{"formula": "TiAl₃ (titanium trialuminide)", "sg": "I4/mmm", "case": "using the VAl₃ cell parameters", "xc": "PBEsol", "lowest optical phonon frequency at Γ (imaginary shown as negative) [cm^-1]": 231.3}
{"formula": "WHfO₄", "sg": "P4̄2₁m", "xc": "PBEsol", "remark": "doubtful: it includes the strain energy of another functional's geometry", "enthalpy of formation [eV atom⁻¹]": -2.68}